Relaxed structures from a DFT study of Re on In's site in free-standing monolayer InSe

They can include metastable forms and reference structures, such as a clean host or a free molecule. Learned potentials proposed many of the starting structures, and made any amorphous part.

A slab (In71ReSe72, charge +1, net moment 1 μB), relaxed in r2SCAN+rVV10:
144
Lattice="24.0428 0 0 -12.0214 20.8217 0 0 0 21" pbc="T T F"
Se 4.031 2.333 7.802
Se 20.007 2.327 7.787
Se -2.001 5.811 7.808
Se 2.003 5.802 7.828
Se -7.988 16.182 7.808
Se 8.003 16.194 7.83
Se 12.013 16.166 7.794
Se -5.986 19.654 7.814
Se 6 19.655 7.818
Se 8.021 2.315 7.867
Se 12.021 2.314 7.864
Se 16.019 2.312 7.858
Se 6.013 5.794 7.867
Se 10.018 5.786 7.868
Se 14.024 5.786 7.865
Se 18.03 5.793 7.859
Se -4.007 9.26 7.864
Se 0.002 9.261 7.865
Se 4.009 9.258 7.871
Se 8.013 9.256 7.867
Se 12.021 9.255 7.867
Se 16.029 9.256 7.862
Se -6.006 12.722 7.863
Se -1.999 12.726 7.863
Se 2.005 12.727 7.866
Se 6.011 12.727 7.871
Se 10.011 12.719 7.863
Se 14.029 12.721 7.863
Se -3.999 16.192 7.862
Se 0.003 16.194 7.864
Se 4.005 16.194 7.864
Se -1.997 19.666 7.867
Se 2.005 19.665 7.867
Se -0.007 2.208 7.989
Se -10.105 19.716 8.003
Se 10.119 19.73 7.98
In 4.045 0.014 9.045
In 22.002 3.497 9.045
In 14.031 17.305 9.04
In 12.027 0.005 9.144
In 20.014 0.016 9.055
In 2.018 3.483 9.054
In 6.019 3.479 9.126
In 10.026 3.475 9.143
In 14.02 3.474 9.14
In 18.025 3.474 9.114
In -4.003 6.944 9.126
In -0.004 6.943 9.118
In 4.005 6.945 9.136
In 8.021 6.947 9.145
In 12.023 6.942 9.145
In 16.024 6.945 9.14
In -2.004 10.416 9.14
In 2.005 10.417 9.144
In 6.015 10.413 9.148
In 10.017 10.406 9.143
In 14.026 10.405 9.141
In 18.03 10.409 9.142
In -8.008 13.882 9.126
In -4.002 13.878 9.139
In 0.002 13.882 9.143
In 4.005 13.882 9.143
In 8.014 13.889 9.135
In 12.019 13.874 9.12
In 10.02 17.343 9.057
In -6.007 17.35 9.112
In -1.996 17.351 9.14
In 2.002 17.351 9.141
In 6.009 17.356 9.121
In -4.002 20.819 9.13
In 4.014 20.819 9.128
In 0.006 0.005 9.507
In 19.982 0.042 11.828
In 4.136 0.102 11.816
In 2.115 3.512 11.828
In 21.932 3.513 11.816
In 13.998 17.197 11.81
In 10.029 17.278 11.832
In 8.021 -0.001 11.921
In 12.029 0.005 11.93
In 16.042 -0.001 11.919
In 6.039 3.492 11.917
In 10.03 3.475 11.929
In 14.023 3.473 11.926
In 18.018 3.475 11.903
In -4.002 6.938 11.916
In -0.004 6.931 11.906
In 4.004 6.942 11.926
In 8.023 6.95 11.93
In 12.024 6.942 11.931
In 16.026 6.944 11.925
In -2.003 10.413 11.925
In 2.002 10.414 11.928
In 6.015 10.414 11.934
In 10.017 10.405 11.929
In 14.027 10.404 11.926
In 18.03 10.408 11.928
In -8.01 13.882 11.917
In -4.004 13.881 11.924
In 0.001 13.882 11.93
In 4.005 13.884 11.928
In 8.017 13.892 11.925
In 12.014 13.857 11.91
In -6.019 17.356 11.9
In -2.001 17.35 11.925
In 2.005 17.351 11.926
In 6.016 17.359 11.909
Re 0.056 0.008 12.223
Se -0.01 2.219 13.033
Se -10.074 19.696 12.989
Se 10.142 19.741 13.062
Se 4.015 2.324 13.205
Se 8.016 2.311 13.196
Se 12.026 2.314 13.21
Se 16.036 2.312 13.192
Se 20.039 2.304 13.18
Se -1.992 5.75 13.195
Se 1.988 5.751 13.198
Se 6.01 5.79 13.202
Se 10.019 5.785 13.208
Se 14.029 5.783 13.205
Se 18.04 5.778 13.188
Se -4.004 9.245 13.198
Se -0.001 9.235 13.192
Se 4.004 9.25 13.204
Se 8.015 9.258 13.213
Se 12.023 9.258 13.207
Se 16.03 9.254 13.207
Se -6.014 12.731 13.199
Se -2.004 12.725 13.205
Se 2.005 12.725 13.208
Se 6.018 12.737 13.203
Se 10.016 12.728 13.199
Se 14.025 12.732 13.191
Se -8.035 16.221 13.192
Se -4.025 16.206 13.188
Se 0.001 16.197 13.206
Se 4.022 16.205 13.196
Se 8.038 16.232 13.198
Se 12.009 16.194 13.193
Se -6.039 19.669 13.197
Se -2.006 19.666 13.201
Se 2.02 19.668 13.199
Se 6.053 19.672 13.195

A slab (In71ReSe72, charge +2, net moment 2 μB), relaxed in HSE06:
144
Lattice="24.2335 0 0 -12.1167 20.9868 0 0 0 21" pbc="T T F"
Se 4.078 2.355 7.794
Se 20.156 2.355 7.794
Se -2.02 5.862 7.832
Se 2.02 5.862 7.832
Se -8.049 16.307 7.832
Se 8.05 16.307 7.832
Se 12.117 16.279 7.794
Se -6.029 19.805 7.831
Se 6.03 19.805 7.832
Se 8.091 2.331 7.88
Se 12.117 2.331 7.879
Se 16.143 2.331 7.88
Se 6.063 5.842 7.88
Se 10.099 5.831 7.881
Se 14.135 5.831 7.881
Se 18.171 5.842 7.88
Se -4.039 9.334 7.886
Se 0 9.336 7.884
Se 4.04 9.334 7.886
Se 8.077 9.329 7.88
Se 12.117 9.326 7.881
Se 16.158 9.329 7.88
Se -6.053 12.822 7.886
Se -2.017 12.827 7.884
Se 2.018 12.827 7.884
Se 6.054 12.822 7.886
Se 10.09 12.816 7.88
Se 14.144 12.815 7.88
Se -4.031 16.319 7.884
Se 0 16.321 7.884
Se 4.032 16.319 7.884
Se -2.014 19.819 7.886
Se 2.015 19.819 7.886
Se 0 2.235 8.04
Se -10.182 19.871 8.04
Se 10.182 19.87 8.04
In 4.096 0.027 9.017
In 20.138 0.027 9.018
In 2.07 3.534 9.019
In 22.163 3.534 9.019
In 10.092 17.427 9.018
In 14.142 17.427 9.017
In 8.092 0 9.128
In 12.117 0.006 9.142
In 16.142 0 9.129
In 6.085 3.513 9.113
In 10.111 3.506 9.138
In 14.123 3.506 9.138
In 18.15 3.513 9.114
In -4.045 7.008 9.129
In 0 7.009 9.115
In 4.046 7.008 9.129
In 8.091 7.004 9.138
In 12.117 6.996 9.14
In 16.143 7.004 9.138
In -2.021 10.502 9.142
In 2.021 10.502 9.142
In 6.064 10.491 9.142
In 10.097 10.478 9.138
In 14.137 10.478 9.138
In 18.17 10.491 9.143
In -8.07 13.98 9.129
In -4.032 13.986 9.142
In 0 13.992 9.144
In 4.033 13.986 9.142
In 8.071 13.98 9.129
In 12.117 13.962 9.113
In -6.047 17.483 9.115
In -2.011 17.487 9.142
In 2.012 17.487 9.142
In 6.048 17.483 9.115
In 0 0.001 9.469
In 4.237 0.141 11.8
In 19.998 0.141 11.801
In 2.237 3.597 11.802
In 21.997 3.597 11.802
In 10.121 17.25 11.801
In 14.113 17.249 11.8
In 8.097 0.001 11.936
In 12.117 0.007 11.944
In 16.137 0.001 11.936
In 6.118 3.532 11.923
In 10.116 3.507 11.939
In 14.118 3.507 11.939
In 18.116 3.532 11.923
In -4.049 7.012 11.937
In 0 6.992 11.917
In 4.049 7.012 11.937
In 8.095 7.007 11.939
In 12.117 6.996 11.943
In 16.139 7.007 11.939
In -2.018 10.498 11.942
In 2.018 10.498 11.941
In 6.064 10.491 11.944
In 10.096 10.474 11.939
In 14.138 10.474 11.939
In 18.17 10.491 11.944
In 12.117 13.923 11.923
In -8.069 13.975 11.936
In -4.034 13.99 11.941
In 0 13.992 11.945
In 4.034 13.99 11.941
In 8.069 13.975 11.936
In -6.061 17.491 11.916
In -2.016 17.486 11.941
In 2.016 17.486 11.941
In 6.062 17.491 11.916
Re 0 0.002 12.243
Se 0 2.224 12.912
Se -10.194 19.878 12.907
Se 10.193 19.877 12.908
Se 4.065 2.347 13.204
Se 8.086 2.331 13.191
Se 12.117 2.332 13.206
Se 16.148 2.331 13.191
Se 20.169 2.347 13.204
Se -2.01 5.8 13.192
Se 2.01 5.8 13.192
Se 6.061 5.838 13.191
Se 10.098 5.83 13.201
Se 14.136 5.83 13.201
Se 18.173 5.838 13.191
Se -4.036 9.325 13.199
Se 0 9.305 13.186
Se 4.036 9.324 13.199
Se 8.078 9.328 13.206
Se 12.117 9.327 13.201
Se 16.156 9.328 13.206
Se -6.059 12.83 13.199
Se -2.02 12.825 13.202
Se 2.02 12.825 13.202
Se 6.06 12.83 13.199
Se 10.092 12.82 13.191
Se 14.142 12.82 13.191
Se -8.099 16.347 13.192
Se -4.059 16.335 13.186
Se 0 16.324 13.202
Se 4.059 16.335 13.186
Se 8.099 16.347 13.192
Se 12.117 16.294 13.204
Se -6.089 19.828 13.192
Se -2.024 19.82 13.199
Se 2.024 19.82 13.199
Se 6.089 19.828 13.192

A slab (In71ReSe72, charge +1, net moment 1 μB), relaxed in HSE06:
144
Lattice="24.2335 0 0 -12.1167 20.9868 0 0 0 21" pbc="T T F"
Se 20.168 2.343 7.806
Se 4.059 2.351 7.814
Se 2.017 5.843 7.845
Se -2.019 5.851 7.824
Se -8.056 16.31 7.82
Se 8.067 16.322 7.846
Se 12.107 16.296 7.81
Se -6.038 19.81 7.827
Se 6.047 19.811 7.833
Se 8.083 2.332 7.875
Se 12.115 2.331 7.872
Se 16.146 2.33 7.867
Se 6.059 5.838 7.876
Se 10.096 5.831 7.876
Se 14.134 5.83 7.873
Se 18.172 5.838 7.867
Se -4.039 9.33 7.874
Se 0.001 9.332 7.874
Se 4.039 9.328 7.882
Se 8.075 9.329 7.876
Se 12.115 9.327 7.875
Se 16.155 9.329 7.87
Se -6.056 12.822 7.873
Se -2.017 12.826 7.873
Se 2.02 12.826 7.876
Se 6.059 12.826 7.883
Se 10.089 12.82 7.873
Se 14.138 12.821 7.871
Se -4.032 16.32 7.87
Se 0.002 16.322 7.874
Se 4.037 16.321 7.875
Se -2.015 19.821 7.876
Se 2.019 19.82 7.877
Se -0.008 2.23 7.995
Se -10.181 19.867 8.008
Se 10.187 19.88 7.986
In 4.074 0.014 9.034
In 2.031 3.506 9.048
In 22.179 3.521 9.044
In 14.141 17.444 9.031
In 8.082 -0.002 9.119
In 12.12 0.004 9.131
In 16.159 -0.001 9.118
In 20.17 0.014 9.051
In 6.067 3.506 9.113
In 10.105 3.502 9.129
In 14.13 3.501 9.127
In 18.165 3.502 9.104
In -4.037 6.996 9.115
In -0.006 6.998 9.109
In 4.037 6.997 9.127
In 8.084 7.001 9.132
In 12.117 6.996 9.131
In 16.15 6.999 9.126
In -2.02 10.497 9.128
In 2.019 10.498 9.132
In 6.061 10.494 9.136
In 10.096 10.487 9.131
In 14.136 10.486 9.127
In 18.172 10.49 9.128
In -8.074 13.989 9.115
In -4.035 13.987 9.126
In 0.001 13.991 9.131
In 4.036 13.991 9.132
In 8.077 13.995 9.126
In 12.113 13.98 9.109
In -6.056 17.486 9.1
In -2.013 17.488 9.127
In 2.017 17.488 9.13
In 6.055 17.492 9.112
In 10.098 17.48 9.052
In -0.002 0.001 9.474
In 20.141 0.048 11.839
In 4.165 0.106 11.819
In 2.127 3.532 11.837
In 22.115 3.531 11.829
In 14.106 17.33 11.815
In 10.116 17.412 11.842
In 8.084 -0.001 11.924
In 12.122 0.004 11.931
In 16.166 0 11.923
In 6.088 3.521 11.918
In 10.109 3.502 11.929
In 14.132 3.5 11.927
In 18.157 3.505 11.906
In -4.036 6.99 11.92
In -0.007 6.986 11.91
In 4.036 6.995 11.931
In 8.086 7.004 11.932
In 12.118 6.996 11.932
In 16.151 6.998 11.926
In -2.02 10.493 11.927
In 2.017 10.495 11.931
In 6.061 10.495 11.937
In 10.095 10.485 11.931
In 14.137 10.484 11.927
In 18.173 10.489 11.929
In -8.076 13.989 11.92
In -4.038 13.99 11.925
In 0 13.991 11.931
In 4.037 13.994 11.931
In 8.08 14 11.93
In 12.109 13.96 11.913
In -6.068 17.493 11.901
In -2.018 17.488 11.926
In 2.02 17.489 11.929
In 6.064 17.498 11.914
Re 0.039 -0.002 12.211
Se -0.013 2.213 13.028
Se -10.174 19.861 12.955
Se 10.218 19.901 13.059
Se 4.051 2.345 13.189
Se 8.079 2.33 13.177
Se 12.119 2.332 13.189
Se 16.16 2.331 13.174
Se 20.191 2.329 13.164
Se -2.01 5.794 13.175
Se 2.002 5.793 13.178
Se 6.058 5.835 13.183
Se 10.098 5.83 13.187
Se 14.139 5.829 13.184
Se 18.179 5.825 13.171
Se -4.037 9.317 13.178
Se -0.002 9.308 13.174
Se 4.034 9.321 13.185
Se 8.077 9.329 13.194
Se 12.117 9.329 13.186
Se 16.156 9.326 13.187
Se -6.063 12.83 13.178
Se -2.022 12.824 13.184
Se 2.02 12.825 13.188
Se 6.064 12.836 13.185
Se 10.094 12.825 13.182
Se 14.136 12.829 13.173
Se -8.1 16.347 13.172
Se -4.058 16.334 13.168
Se -0.001 16.325 13.185
Se 4.054 16.333 13.177
Se 12.106 16.313 13.179
Se 8.103 16.36 13.178
Se -6.089 19.825 13.174
Se -2.024 19.822 13.181
Se 2.032 19.824 13.18
Se 6.098 19.829 13.177

A slab (In71ReSe72), relaxed in HSE06:
144
Lattice="24.2335 0 0 -12.1167 20.9868 0 0 0 21" pbc="T T F"
Se 4.048 2.337 7.83
Se 20.185 2.337 7.829
Se -2.016 5.835 7.835
Se 2.016 5.835 7.835
Se -8.072 16.324 7.835
Se 8.072 16.324 7.834
Se 12.116 16.313 7.829
Se -6.056 19.816 7.834
Se 6.056 19.816 7.835
Se 8.08 2.33 7.861
Se 12.117 2.331 7.861
Se 16.154 2.33 7.861
Se 6.057 5.833 7.861
Se 10.097 5.83 7.864
Se 14.137 5.83 7.863
Se 18.176 5.833 7.861
Se -4.039 9.326 7.867
Se 0 9.328 7.863
Se 4.039 9.326 7.867
Se 8.077 9.328 7.861
Se 12.117 9.328 7.863
Se 16.156 9.328 7.861
Se -6.06 12.826 7.866
Se -2.019 12.826 7.863
Se 2.019 12.826 7.863
Se 6.06 12.826 7.866
Se 10.094 12.825 7.861
Se 14.139 12.825 7.861
Se -4.039 16.323 7.863
Se 0 16.323 7.863
Se 4.038 16.323 7.863
Se -2.021 19.822 7.867
Se 2.021 19.822 7.867
Se 0 2.228 7.968
Se -10.187 19.873 7.969
Se 10.187 19.873 7.969
In 4.036 -0.001 9.075
In 12.117 0.001 9.118
In 20.197 0 9.074
In -2.018 3.496 9.074
In 2.017 3.497 9.075
In 6.053 3.495 9.104
In 10.097 3.497 9.115
In 14.136 3.497 9.115
In 18.181 3.495 9.104
In -4.03 6.988 9.111
In 0 6.988 9.103
In 4.029 6.988 9.111
In 8.076 6.997 9.115
In 12.117 6.996 9.116
In 16.157 6.997 9.115
In -6.059 10.493 9.118
In -2.019 10.494 9.116
In 2.019 10.494 9.116
In 6.059 10.493 9.118
In 10.096 10.494 9.115
In 14.137 10.494 9.115
In -8.08 14.004 9.111
In -4.039 13.992 9.116
In 0 13.992 9.117
In 4.038 13.992 9.116
In 8.08 14.004 9.111
In 12.117 13.998 9.104
In -10.098 17.492 9.074
In -6.065 17.493 9.103
In -2.019 17.489 9.116
In 2.019 17.489 9.116
In 6.065 17.493 9.103
In 10.097 17.492 9.074
In -4.051 20.983 9.111
In 4.051 20.983 9.111
In 0 0.001 9.513
In 4.051 0.027 11.866
In 12.117 0.001 11.917
In 20.183 0.028 11.866
In 2.046 3.495 11.867
In 6.059 3.499 11.904
In 10.098 3.497 11.914
In 14.135 3.497 11.914
In 18.175 3.499 11.903
In 22.186 3.495 11.866
In -4.028 6.983 11.913
In 0 6.981 11.905
In 4.028 6.983 11.913
In 8.077 6.997 11.914
In 12.117 6.996 11.916
In 16.157 6.997 11.914
In -6.059 10.493 11.917
In -2.019 10.492 11.915
In 2.018 10.492 11.915
In 6.059 10.493 11.917
In 10.095 10.494 11.914
In 14.138 10.494 11.914
In -8.084 14.007 11.913
In -4.04 13.993 11.915
In 0 13.992 11.917
In 4.04 13.993 11.915
In 8.083 14.007 11.913
In 12.117 13.991 11.903
In -6.071 17.497 11.905
In -2.022 17.489 11.915
In 2.021 17.49 11.915
In 6.071 17.497 11.904
In 10.113 17.466 11.866
In 14.119 17.466 11.866
In -4.055 20.984 11.913
In 4.055 20.984 11.913
Re 0.001 0 12.213
Se -0.001 2.217 13.096
Se -10.197 19.879 13.095
Se 10.197 19.879 13.094
Se 4.04 2.333 13.161
Se 8.074 2.331 13.163
Se 12.117 2.333 13.171
Se 16.159 2.331 13.163
Se 20.193 2.334 13.161
Se -2.008 5.804 13.169
Se 2.008 5.804 13.169
Se 6.055 5.828 13.163
Se 10.096 5.829 13.168
Se 14.138 5.829 13.168
Se 18.178 5.828 13.163
Se -4.037 9.319 13.165
Se 0 9.315 13.161
Se 4.037 9.319 13.165
Se 8.078 9.328 13.171
Se 12.117 9.33 13.168
Se 16.155 9.328 13.171
Se -6.065 12.832 13.165
Se -2.021 12.825 13.169
Se 2.021 12.825 13.169
Se 6.064 12.832 13.165
Se 10.098 12.829 13.162
Se 14.135 12.829 13.163
Se -8.095 16.347 13.169
Se -4.05 16.33 13.161
Se 0 16.325 13.17
Se 4.05 16.33 13.161
Se 8.094 16.346 13.169
Se 12.116 16.322 13.161
Se -6.087 19.824 13.17
Se -2.028 19.824 13.165
Se 2.028 19.824 13.165
Se 6.087 19.824 13.169

A slab (In71ReSe72, net moment 2 μB), relaxed in HSE06:
144
Lattice="24.2335 0 0 -12.1167 20.9868 0 0 0 21" pbc="T T F"
Se 12.117 2.339 7.846
Se 4.053 2.351 7.819
Se 20.181 2.351 7.817
Se -8.068 16.328 7.845
Se 8.069 16.328 7.844
Se 12.117 16.33 7.847
Se -6.034 19.809 7.813
Se -2.013 19.816 7.845
Se 2.013 19.816 7.844
Se 6.034 19.809 7.811
Se 8.083 2.338 7.853
Se 16.15 2.338 7.852
Se -2.012 5.808 7.866
Se 2.013 5.808 7.867
Se 6.059 5.84 7.867
Se 10.098 5.843 7.86
Se 14.136 5.843 7.859
Se 18.175 5.841 7.867
Se -4.037 9.315 7.88
Se 0 9.306 7.879
Se 4.037 9.315 7.879
Se 8.08 9.338 7.869
Se 12.117 9.344 7.87
Se 16.154 9.339 7.869
Se -6.059 12.823 7.874
Se -2.018 12.811 7.867
Se 2.018 12.811 7.866
Se 6.059 12.823 7.872
Se 10.098 12.84 7.877
Se 14.136 12.84 7.878
Se -4.035 16.315 7.864
Se 0 16.311 7.857
Se 4.035 16.315 7.861
Se -10.185 19.891 8.025
Se 10.185 19.891 8.023
Se 0 2.184 8.05
In 4.077 0.015 9.055
In 8.083 -0.002 9.093
In 12.117 0.005 9.097
In 16.151 -0.002 9.091
In 20.156 0.015 9.053
In 2.029 3.472 9.117
In 6.057 3.5 9.104
In 10.102 3.506 9.105
In 14.132 3.506 9.104
In 18.176 3.5 9.102
In 22.204 3.473 9.116
In -4.026 6.977 9.128
In 0 6.97 9.132
In 4.027 6.977 9.128
In 8.079 7.004 9.118
In 12.117 7.007 9.116
In 16.155 7.005 9.119
In -6.055 10.49 9.127
In -2.015 10.482 9.128
In 2.016 10.482 9.127
In 6.055 10.49 9.126
In 10.096 10.505 9.125
In 14.138 10.505 9.126
In -8.073 14.006 9.122
In -4.033 13.984 9.12
In 0 13.981 9.118
In 4.033 13.984 9.118
In 8.073 14.006 9.119
In 12.117 14.015 9.124
In -10.088 17.497 9.086
In -6.053 17.498 9.103
In -2.014 17.488 9.108
In 2.015 17.488 9.106
In 6.053 17.497 9.101
In 10.088 17.498 9.085
In 12.116 20.961 9.611
In 4.186 0.068 11.836
In 20.05 0.067 11.835
In 8.107 0.001 11.895
In 12.117 0.008 11.895
In 16.127 0.001 11.893
In 2.034 3.44 11.907
In 22.201 3.441 11.907
In 6.07 3.511 11.905
In 10.105 3.51 11.903
In 14.129 3.509 11.902
In 18.164 3.51 11.904
In -4.02 6.966 11.93
In 0 6.957 11.933
In 4.021 6.967 11.93
In 8.081 7.007 11.917
In 12.117 7.009 11.916
In 16.153 7.007 11.917
In -6.053 10.489 11.927
In -2.014 10.478 11.927
In 2.015 10.478 11.926
In 6.054 10.489 11.925
In 10.096 10.508 11.924
In 14.138 10.508 11.924
In -8.071 14.011 11.924
In -4.031 13.985 11.918
In 0 13.981 11.917
In 4.032 13.985 11.916
In 8.072 14.011 11.922
In 12.117 14.016 11.926
In -6.049 17.505 11.906
In -2.013 17.488 11.907
In 2.014 17.488 11.906
In 6.049 17.504 11.903
In 10.1 17.459 11.874
In 14.133 17.458 11.875
Re 12.117 20.768 12.294
Se 0.001 2.103 13.047
Se 8.091 2.334 13.149
Se 16.144 2.334 13.148
Se -10.006 19.9 13.053
Se 10.006 19.899 13.054
Se 4.074 2.332 13.183
Se 12.117 2.336 13.157
Se 20.16 2.332 13.182
Se -2.009 5.776 13.188
Se 2.01 5.776 13.188
Se 6.067 5.833 13.171
Se 10.101 5.837 13.166
Se 14.134 5.837 13.166
Se 18.167 5.832 13.17
Se -4.035 9.309 13.175
Se 0 9.3 13.177
Se 4.035 9.309 13.175
Se 8.081 9.336 13.178
Se 12.117 9.341 13.175
Se 16.153 9.336 13.179
Se -6.057 12.83 13.173
Se -2.017 12.815 13.175
Se 2.018 12.815 13.174
Se 6.057 12.83 13.171
Se 10.095 12.846 13.173
Se 14.138 12.847 13.174
Se -4.036 16.324 13.158
Se 0 16.317 13.164
Se 4.037 16.324 13.156
Se -8.076 16.354 13.176
Se 8.076 16.353 13.173
Se 12.116 16.357 13.189
Se -6.008 19.825 13.174
Se -2.003 19.822 13.158
Se 2.005 19.821 13.157
Se 6.008 19.825 13.172

A slab (In71ReSe72, charge -1, net moment 5 μB), relaxed in r2SCAN+rVV10:
144
Lattice="24.0428 0 0 -12.0214 20.8217 0 0 0 21" pbc="T T F"
Se -0.004 2.275 7.778
Se 3.994 2.305 7.838
Se 8.009 2.311 7.822
Se 12.023 2.312 7.827
Se 16.036 2.311 7.831
Se 20.044 2.306 7.84
Se -2.002 5.769 7.834
Se 1.999 5.77 7.828
Se 6.007 5.778 7.817
Se 10.017 5.781 7.821
Se 14.028 5.781 7.824
Se 18.036 5.776 7.827
Se -4.008 9.247 7.824
Se -0.001 9.248 7.819
Se 4.007 9.249 7.82
Se 8.015 9.255 7.82
Se 12.022 9.257 7.822
Se 16.028 9.253 7.825
Se -6.017 12.728 7.825
Se -2.006 12.724 7.821
Se 2.007 12.726 7.821
Se 6.017 12.731 7.825
Se 10.02 12.732 7.825
Se 14.022 12.731 7.825
Se -8.025 16.205 7.836
Se -4.012 16.199 7.824
Se 0.002 16.2 7.825
Se 4.013 16.201 7.828
Se 8.023 16.207 7.838
Se 12.019 16.207 7.84
Se -10.055 19.682 7.782
Se -6.023 19.668 7.831
Se -2.008 19.668 7.828
Se 2.011 19.669 7.832
Se 6.024 19.669 7.842
Se 10.049 19.684 7.789
In -1.953 3.428 9.096
In 1.946 3.428 9.09
In 5.992 3.459 9.096
In 10.01 3.464 9.095
In 14.032 3.465 9.101
In 18.051 3.459 9.107
In -3.998 6.928 9.103
In 0 6.929 9.103
In 3.997 6.927 9.095
In 8.006 6.936 9.09
In 12.022 6.941 9.093
In 16.036 6.936 9.098
In -6.008 10.413 9.096
In -2.002 10.406 9.093
In 2.001 10.406 9.09
In 6.008 10.413 9.092
In 10.017 10.42 9.094
In 14.026 10.42 9.096
In -8.021 13.897 9.103
In -4.011 13.886 9.096
In 0 13.882 9.092
In 4.011 13.887 9.096
In 8.021 13.898 9.105
In 12.022 13.901 9.104
In -10.029 17.417 9.097
In -6.021 17.359 9.107
In -2.009 17.353 9.098
In 2.01 17.353 9.101
In 6.022 17.358 9.114
In 10.027 17.418 9.101
In -8.079 20.792 9.093
In -4.025 20.819 9.102
In 0.001 20.818 9.101
In 4.024 20.819 9.111
In 8.076 20.798 9.104
In -0.002 0.004 9.284
In -1.95 3.407 11.883
In 1.948 3.404 11.875
In 5.994 3.462 11.879
In 10.01 3.466 11.879
In 14.031 3.466 11.885
In 18.05 3.461 11.89
In -3.992 6.926 11.887
In 0.002 6.922 11.888
In 3.993 6.924 11.879
In 8.006 6.937 11.875
In 12.021 6.941 11.876
In 16.036 6.937 11.882
In -6.007 10.413 11.88
In -2 10.405 11.878
In 2.001 10.405 11.875
In 6.008 10.412 11.876
In 10.017 10.419 11.878
In 14.026 10.42 11.88
In -8.02 13.901 11.887
In -4.01 13.886 11.88
In 0.001 13.881 11.877
In 4.011 13.885 11.881
In 8.022 13.902 11.889
In 12.022 13.901 11.887
In -10.045 17.429 11.883
In -6.025 17.361 11.892
In -2.009 17.352 11.883
In 2.01 17.352 11.886
In 6.027 17.36 11.899
In 10.048 17.429 11.888
In -8.093 20.806 11.879
In -4.028 20.818 11.887
In 0 20.818 11.885
In 4.029 20.818 11.895
In 8.096 20.809 11.89
Re 0.007 0.005 12.011
Se 3.997 2.309 13.143
Se 2.004 5.763 13.148
Se 10.016 5.785 13.148
Se 4.007 9.25 13.147
Se 8.013 9.253 13.148
Se -2.003 12.723 13.149
Se 2.004 12.722 13.149
Se 0.001 2.268 13.222
Se 8.01 2.316 13.157
Se 12.019 2.315 13.155
Se 16.031 2.317 13.164
Se 20.047 2.311 13.158
Se -2 5.766 13.152
Se 6.009 5.782 13.153
Se 14.024 5.786 13.153
Se 18.033 5.783 13.161
Se -4.005 9.252 13.153
Se 0.001 9.252 13.154
Se 12.021 9.255 13.15
Se 16.029 9.255 13.152
Se -6.012 12.726 13.154
Se 6.013 12.724 13.153
Se 10.02 12.725 13.159
Se 14.024 12.726 13.16
Se -8.028 16.206 13.154
Se -4.008 16.195 13.158
Se -0.001 16.193 13.153
Se 4.008 16.193 13.162
Se 8.032 16.205 13.16
Se 12.023 16.205 13.155
Se -10.056 19.688 13.22
Se -6.027 19.673 13.155
Se -2.008 19.666 13.155
Se 2.006 19.666 13.16
Se 6.03 19.673 13.161
Se 10.066 19.693 13.219
